| Crystal | Symmetry | System | Functional | Remark | Result | experimental value |
|---|---|---|---|---|---|---|
| ordered Cd₀.₇₅Mg₀.₂₅S₀.₅Se₀.₅ | R3m, no. 160 | - | HSE | without LO-TO splitting | ω_max(Γ) 359 cm^-1 | - |
| Mo₂SSe₃Te₂W | Cm, no. 8 | - | BEEF-vdW | doubtful | conduction-band effective mass 0.74 m_e | - |
| fluorite-type F₂Sr | - | initial structure: Pnma | GGA-PBEsol | - | E_f -3.96 eV atom⁻¹ | formation enthalpy = -289 kcal/mol (298 K) |
| Y4AgAl3 | I4/mmm | - | PET-OMat-S (machine-learned potential) | - | shear modulus (VRH average) 24.19 GPa; polycrystalline Young's modulus (Hill) 64.37 GPa; elastic constant C11 119.5 GPa; elastic constant C12 9.46 GPa; elastic constant C13 60.77 GPa; elastic constant C33 68.41 GPa | - |
| Ca₃S₄Te₂Zn₃ | P3m1, no. 156 | - | GGA-PBEsol | - | E_f -1.00 eV atom⁻¹ | - |
| CuPd₅Ti₂ | I4/mmm, no. 139 | biaxially strained by -3.6% in the (001) plane | r²SCAN | - | frequency of the lowest Γ-point optical mode (negative values denote imaginary frequencies) 81.51 cm^-1 | - |
| GeZr | Cmcm, no. 63 | - | r²SCAN | - | electron-phonon coupling constant λ 0.257; mean free path l_e of conduction electrons at 300 K 9.942 nm | - |
| Nb₂O₁₂Sc₅ | C2/m, no. 12 | - | r²SCAN | - | volumetric mass density 4.553 g/cm3; mean nearest-neighbour distance 2.045 Å; lattice parameter a 11.64 Å; b-axis lattice constant 5.621 Å; c-axis length 7.037 Å; conventional unit cell angle β 107.3 ° | - |
| ordered Mo₀.₇₅W₀.₂₅Se₃ | P1̄, no. 2 | - | AM05+U | - | DOS within ~0.4 eV of E_F 0.423 states/eV per atom | - |
| Cd₂CuTi₆ | Fmmm, no. 69 | +1.5% [010] uniaxial strain | WC | - | DOS within ~0.2 eV of E_F 0.861 states/eV per atom | - |
| AgAsIn₂Te₂ | I4̄m2, no. 119 | - | PET-MAD-S 1.6 (machine-learned potential) | - | bulk modulus 46 GPa | - |
| TaNi3 | Pm-3m | - | HSE12 | - | frequency of the lowest Γ-point optical mode (negative values denote imaginary frequencies) 125.8 cm^-1 | - |
| ordered Ge₀.₅Si₀.₅TiSb | P4̄m2, no. 115 | - | r²SCAN | - | ρλ along the c-axis 44.94 10⁻¹⁶ Ω m² | - |
| Ba2LiO3 | Immm | - | r²SCAN | - | E_f -2.20 eV atom⁻¹ | - |
| CsF₆Os | R3̄, no. 148 | uniaxial ε_[11̄00] = +3%, ε_⊥ = 0 | r²SCAN | - | frequency of the lowest Γ-point optical mode (negative values denote imaginary frequencies) 54.17 cm^-1 | - |
| AgMgO₆SSe | Cm, no. 8 | - | HSE | - | calculated band gap 0.00 eV | - |
| Lu₂O₂S | P6₃/mmc, no. 194 | - | r²SCAN | - | frequency of the lowest Γ-point optical mode (negative values denote imaginary frequencies) 75.35 cm^-1; orientation-averaged phonon thermal conductivity at 300 K 16.07 W m-1 K-1; in-plane (⊥ c) lattice thermal conductivity at 300 K 18.23 W m-1 K-1; lattice contribution to the c-axis thermal conductivity at 300 K 11.75 W m-1 K-1; average κ_L at 300 K (isotopically pure) 16.12 W m-1 K-1 | - |
| Zr2SnSe6 | P-3m1 | - | rVV10 | - | atomic volume 26.4 Å³/atom | - |
| KS | Immm, no. 71 | - | r²SCAN | - | atomic volume 32.7 Å³/atom | - |
| Al₃Hg₃O₂SSb₃ | Cm, no. 8 | - | LDA | doubtful: the gap is so narrow that the bands may be inverted | conduction-band effective mass 0.19 m_e | - |
| ordered In₀.₅Ga₀.₅Al₂N₂P | Cm, no. 8 | - | GGA-PBEsol | - | DOS within ~0.4 eV of E_F 0.088 states/eV per atom; shear modulus (VRH average) 56.47 GPa; polycrystalline Young's modulus (Hill) 147.7 GPa; Γ-point frequency of the computational cell's topmost phonon branch 704.8 cm^-1; ΔE_mix vs. P3m1 InAl₂N₂P and P3m1 GaAl₂N₂P -1.887 meV/atom; Poisson's ratio (Voigt–Reuss–Hill average) 0.308 | - |
| BLuPtRh₂ | P4/mmm, no. 123 | - | AM05 | - | DOS within ~0.2 eV of E_F 0.058 states/eV per atom | - |
| Cu₃Hf₂Rh | P4mm, no. 99 | under an applied pressure of 4 GPa | r²SCAN | - | relative change in volume ΔV/V_0 -2.362 % | - |
| F₆NiPd | R3̄, no. 148 | applied [0001]–[112̄0] shear of +2.25% | WC | - | maximum atom-resolved spin moment 1.563 Bohr magnetons; strain energy 1.071 meV/atom; σ_shear 1.326 GPa | - |